Al(CH$_{3}$)I$_{2}$ adsorbed on Al-terminated D023-ZrAl$_{3}$(110) was studied in rev-vdW-DF2 (remark: this method missed its lab check; some starts fell apart, so it may be short-lived), where its adsorption energy (negative if bound) equals -2.00 eV and its formation energy (against Al(s), CH4(g), HI(g) and H2(g)) equals -3.30 eV. Within RPBE on r2SCAN geometries, bismuth incorporated on the nitrogen sublattice in tantalum heminitride (P$\bar{3}$1m, no. 162) (the lowest of the inequivalent sites) (remark: not checked against measurements) is found to have a solution energy (against bulk Bi and N2) of 11.31 eV.